formula	functional	theoretical smallest direct gap [eV]
double perovskite AgCs₂F₆In	PBE0	4.765